According to DFT-PBEsol, tetragonal barium tungsten oxide (remark: the highest of several in any direction) has a LO phonon frequency at Γ of 886 1/cm.
According to DFT-PBE, Cs2HfF6 (caesium hexafluorohafnate) (P-3m1) (remark: the highest of several in any direction) has a LO phonon frequency at Γ of 505 1/cm.
At the r2SCANh level, rock-salt TiN (Fm-3m) (remark: the same as its TO mode, since it is a metal in this method) shows a LO phonon frequency at Γ of 536 1/cm.
According to r2SCAN0, K2SO4 (dipotassium sulfate) (Pnma) (remark: the highest of several in any direction) has a LO phonon frequency at Γ of 1244 1/cm.
According to r2SCAN+D3, K3YF6 (potassium hexafluoroyttrate) (P21/c) (remark: the highest of several in any direction) has a LO phonon frequency at Γ of 475 1/cm.
At the r2SCAN0 level, anatase titanium(IV) oxide (remark: the highest of several in any direction) shows a LO phonon frequency at Γ of 912 1/cm.
At the MS2 level, CdO (cadmium monoxide) (Fm-3m) (remark: the same as its TO mode, since it is a metal in this method) shows a LO phonon frequency at Γ of 262 1/cm. Measurements on it find a zone-centre LO phonon of 527 cm⁻¹ (cubic).
According to revPBE, ilmenite NiTiO3 (R-3) (remark: the highest of several in any direction) has a LO phonon frequency at Γ of 679 1/cm.